{"formula": "La₃Os", "sg": "Pnma, orthorhombic", "case": "r²SCAN meta-GGA geometry, axes labelled b, a, c from longest to shortest", "xc": "HSE06 + Boltzmann transport with a constant mean free path", "remark": "the same calculation in r2SCAN missed its lab check", "single-band carrier concentration at 295 K from the absolute value of the mean RH [×10²² cm⁻³]": 2.34, "295 K Hall mobility per nm of MFP [cm²/Vs]": 0.785}